First-principles data

tetragonal (P42/nmc) ZrO2 co-doped with 6.25 at.% Mg and 12.5 at.% Ta (cation basis), fully relaxed, single Zr26Ta4Mg2O64 SQS
functional: DFT (PBEsol)
remark: the same calculation in r2SCAN+rVV10 missed its lab check
mean static permittivity (at fixed strain): 47.8
lowest principal static permittivity (at fixed strain): 20.6
middle principal static permittivity (at fixed strain): 59.1
highest principal static permittivity (at fixed strain): 63.6

perovskite-phase SrTiO3 with Ba occupying 4 of the Sr sites in 8 formula units, one quasi-random cell, (111) film at 0% biaxial strain, space group Cc, pseudocubic axes a ≤ b ≤ c, single domain at 0 K and fixed strain
functional: r2SCAN+rVV10 with PBEsol's Born charges and ε∞
remark: this method missed its lab check; for one orientation of the dopants; the cell is polar, so this may be a frozen ferroelectric's response; omits the quantum motion that keeps real SrTiO3 non-polar
mean static permittivity: 110
static permittivity normal to the film: 128
static permittivity along a: 124
static permittivity along b: 103
static permittivity along c: 103

Ho-substituted m-phase Hf0.5Zr0.5O2 (P21/c) with a Ho cation fraction of 18.8% and a compensating O-vacancy fraction of 4.69%, fully relaxed, single Hf13Zr13Ho6O61 SQS
functional: DFT-LDA
mean static permittivity (at fixed strain): 17.5
lowest principal static permittivity (at fixed strain): 15.5
middle principal static permittivity (at fixed strain): 18.0
highest principal static permittivity (at fixed strain): 19.1

yttrium and hydrogen co-doped monoclinic ZrO2 (P21/c) with cation-site and anion-site dopant fractions of 6.25% and 3.12% respectively, fully relaxed, single Zr30Y2O62H2 SQS
functional: r2SCAN meta-GGA
mean static permittivity (at fixed strain): 19.5
lowest principal static permittivity (at fixed strain): 16.3
middle principal static permittivity (at fixed strain): 20.4
highest principal static permittivity (at fixed strain): 21.7

monoclinic ZrO2 of space group P21/c doped with La (6.25% of cation sites) and Sc (6.25% of cation sites), compensated by vacancies on 3.12% of O sites, fully relaxed, single Zr28La2Sc2O62 SQS
functional: r2SCAN+rVV10
mean static permittivity (at fixed strain): 20.7
lowest principal static permittivity (at fixed strain): 17.9
middle principal static permittivity (at fixed strain): 21.0
highest principal static permittivity (at fixed strain): 23.1

Hf0.75Zr0.25O2:Ge (Pca2₁, Ge on 3.12% of cation sites), fully relaxed, single Hf23Zr8GeO64 SQS
functional: DFT-LDA
mean static permittivity (at fixed strain): 22.2
static permittivity along the long axis a (at fixed strain): 19.4
static permittivity along b (at fixed strain): 24.5
static permittivity along the polar axis c (at fixed strain): 22.7

(Sc, P) co-doped monoclinic Hf0.5Zr0.5O2 (P21/c) with 6.25% Sc and 6.25% P on the cation sites, fully relaxed, single Hf14Zr14Sc2P2O64 SQS
functional: r2SCAN meta-GGA
mean static permittivity (at fixed strain): 19.1
lowest principal static permittivity (at fixed strain): 16.3
middle principal static permittivity (at fixed strain): 18.9
highest principal static permittivity (at fixed strain): 22.1

monoclinic (P21/c) HfO2 with Si on 3.12% of the cation sites and Ce on 3.12% of the cation sites, stress-free, one quasi-random Hf30SiCeO64 cell
functional: DFT (PBEsol)
mean static permittivity (at fixed strain): 18.8
lowest principal static permittivity (at fixed strain): 16.0
middle principal static permittivity (at fixed strain): 18.9
highest principal static permittivity (at fixed strain): 21.4